Calculated properties

Q: What does RPBE//PBE0-D3(BJ) give for the gas-phase reaction Al(N(CH3)2)2(CH3) → Al(N(CH3)2)(CH3N)(CH3) + CH3 (remark: not checked against measurements)?
A: The reaction enthalpy at 298 K is 308.6 kJ/mol.

Task: estimate the CCSD(T)//PBE0-D3(BJ) result for the gas-phase reaction ZrCp(NMe2)3 → ZrCpH(NMe2)2 + MeN=CH2 (remark: not checked against measurements).
Answer: reaction enthalpy at 298 K 177.3 kJ/mol

Q: What does ωB97M(2)//PBE0-D3(BJ) give for the gas-phase reaction TiEtCl3 → TiHCl3 + C2H4 (remark: not checked against measurements)?
A: The reaction enthalpy at 298 K is 151.6 kJ/mol.

Q: What does PBE0-D3(BJ) give for the gas-phase reaction RuI3 → RuI2 + I (remark: not checked against measurements; spin-orbit coupling is treated only roughly)?
A: The reaction enthalpy at 298 K is 164.8 kJ/mol and the reaction entropy at 298 K and 1 bar is 106 J/(mol K).

Q: What does RPBE//PBE0-D3(BJ) give for the gas-phase reaction BHBr2 → BBr + HBr (remark: not checked against measurements)?
A: The reaction enthalpy at 298 K is 324.9 kJ/mol.

Q: What does optB88-vdW//PBE0-D3(BJ) give for the gas-phase reaction NbH3Cp2 → NbH2Cp2 + H (remark: not checked against measurements)?
A: The reaction enthalpy at 298 K is 261.2 kJ/mol.

Q: What does RPBE//PBE0-D3(BJ) give for the gas-phase reaction cyclo[CH2CHCHCH2CHCHCHCH] → cyclo[CH2CHCHCHCHCHCHCH] + H?
A: The reaction enthalpy at 298 K is 266.0 kJ/mol.

Task: estimate the rev-vdW-DF2//PBE0-D3(BJ) result for the gas-phase reaction Al(CH3CH(CH2)CH3)2(Me-amd) → Al(CH3CH(CH2)CH3)(Me-amd)(CH3) + CH3CHCH2 (Me-amd: N,N'-dimethylacetamidinate) (remark: the same calculation in ωB97M-V missed its lab check).
Answer: reaction enthalpy at 298 K 74.6 kJ/mol

Q: What does PW6B95-D3(BJ)//ωB97X-D3(BJ) give for the ligand-exchange pathway from HfF₄ + SiH₂Cl₂ to HfClF₃ + SiH₂ClF in the gas phase (remark: not checked against measurements)?
A: The reaction enthalpy at 298 K is -23.2 kJ/mol.

Q: What does ωB97M(2)//PBE0-D3(BJ) give for the gas-phase reaction TaH(NMe2)4 → Ta(NMe2)3 + HNMe2 (remark: not checked against measurements)?
A: The reaction enthalpy at 298 K is 232.3 kJ/mol.

Q: What does ωB97M-V//ωB97X-D3(BJ) give for the gas-phase ligand exchange Ru(EtCp)2 + AlH3 → RuH(EtCp) + AlH2(EtCp) (remark: not checked against measurements)?
A: The reaction enthalpy at 298 K is 274.7 kJ/mol, the Gibbs energy of reaction at 100 °C and 1 bar is 247.6 kJ/mol, the Gibbs energy of reaction at 200 °C and 1 bar is 240.0 kJ/mol, the Gibbs energy of reaction at 300 °C and 1 bar is 232.3 kJ/mol and the Gibbs energy of reaction at 400 °C and 1 bar is 224.5 kJ/mol.

Task: estimate the PW6B95-D3(BJ)//ωB97X-D3(BJ) result for the gas-phase protolysis Cu(iPr-amd) + HI → CuI + HiPr-amd (HiPr-amd: N,N'-diisopropylacetamidine, iPr-amd: N,N'-diisopropylacetamidinate) (remark: the same calculation in ωB97M-V missed its lab check on transition metals' reaction enthalpies).
Answer: reaction enthalpy at 298 K -114.7 kJ/mol

Task: estimate the ωB97M(2)//PBE0-D3(BJ) result for the gas-phase reaction Al(Me-amd)(CH3)2 → Al(Me-amd) + C2H6 (Me-amd: N,N'-dimethylacetamidinate) (remark: not checked against measurements).
Answer: reaction enthalpy at 298 K 178.1 kJ/mol

Q: What does PBE0-D3(BJ) give for the gas-phase reaction SiHCl3 + HF → SiFCl3 + H2?
A: The reaction enthalpy at 298 K is -114.9 kJ/mol and the reaction entropy at 298 K and 1 bar is -26 J/(mol K).

Task: estimate the ωB97M-V//PBE0-D3(BJ) result for the gas-phase reaction SEt2 → SHEt + C2H4 (remark: not checked against measurements).
Answer: reaction enthalpy at 298 K 92.0 kJ/mol, Gibbs energy of reaction at 298 K and 1 bar 43 kJ/mol, Gibbs energy of reaction at 500 K and 1 bar 8 kJ/mol and Gibbs energy of reaction at 700 K and 1 bar -26 kJ/mol

Task: estimate the ωB97M(2)//PBE0-D3(BJ) result for the gas-phase reaction Hf(NMe2)(OMe)3 → HfH(OMe)3 + MeN=CH2 (remark: not checked against measurements).
Answer: reaction enthalpy at 298 K 184.3 kJ/mol